First-principles data

In the lab, Pt0.5Ni0.5 (alloy, Fm-3m) shows a formation enthalpy of -9.264 kJ/mol (298 K, solid solution, from solid Pt and Ni). Calculations on NiPt (P4/mmm) with r2SCAN meta-GGA yield an E_form of -0.10 eV atom⁻¹.

Calculations on ZrGe2 (Cmmm) with r2SCAN meta-GGA yield a shear modulus G of 78 GPa and a Young's modulus (Y) of 192 GPa.

Calculations on BiMn3(IO3)(SeO3)7 (P1) with HSE06 hybrid DFT (remark: the magnetic order is undecided) yield a maximum local moment m_max of 2.56 μ_B, a J_s of 0.06 T and a FM stabilisation energy against the most favourable competing order of -2 meV per magnetic atom.

Calculations on Zr2NiRuSi2 (Pmc2_1) with r2SCAN meta-GGA yield a density of 7.12 g cm⁻³, a ΔE vs. competing phases of 45 meV atom⁻¹, a cohesive energy of the solid of 6.20 eV atom⁻¹ and a density of states at the Fermi level of 0.70 per eV per atom.

With r2SCAN meta-GGA, we obtain for Cs2Li2CuGaSe4 (C222) an atomic volume of 26.2 Å³/atom.

With r2SCAN meta-GGA, we obtain for LiCu3Ti2O6 (C2/m) a net spin moment of 0.00 μB per atom.

Calculations on the (001) surface of Sr2AlSi2O6N (P-42_1m) with r2SCAN+rVV10 yield a semilocal ionization energy of 2.46 eV and an electron affinity (semilocal DFT) of -2.05 eV.

Calculations on CuMg4O5 (C2) with r2SCAN+U yield an E_form of -2.58 eV atom⁻¹.

Calculations on BaAc4P4S (I4/m) with r2SCAN meta-GGA yield an E_form of -1.85 eV atom⁻¹.

Calculations on the (111) surface of YNiRh2B (P4/mmm) with RPBE (remark: on (111), next to Ni, Rh and Y) yield a ΔE‡(N2* dissociation, RPBE) of 1.78 eV, an E_a(N2(g) dissociative adsorption, RPBE) of 1.18 eV, a DFT-RPBE energy of side-by-side N2 dissociation products of 0.44 eV and a N2 dissociation TS energy (RPBE) of 1.18 eV.

With HSE06 hybrid DFT, we obtain for Rb2Ba3RhTa3O13 (Cmcm) a calculated VBM–CBM gap of 2.59 eV.

Calculations on LiZn2AlS4 (Pc) with HSE06 hybrid DFT yield a calculated smallest valence-to-conduction band separation at the same k-point of 4.19 eV.

Calculations on Pt4AlTe4Br3 (P-3m1) with r2SCAN+rVV10 yield a density of 7.08 g cm⁻³, a cohesive energy of the solid of 4.13 eV atom⁻¹ and a density of states at the Fermi level of 0.436 per eV per atom.

Calculations on K3Sc3PoSe5 (P2_1/m) with HSE06 hybrid DFT yield a calculated smallest valence-to-conduction band separation at the same k-point of 1.15 eV and a calculated E_g^SOC of 0.74 eV.

With r2SCAN+D4, we obtain for Li3Ag15SbBr17 (P31m) an E_form of -0.51 eV atom⁻¹.

Calculations on the (11-20) surface of TlCuZn10S12 (P3) (against: water) with HSE06, as a correction to r2SCAN yield a HSE06 ionisation potential (IP) of 6.12 eV and an E_vac − E_C (HSE06) of 4.18 eV.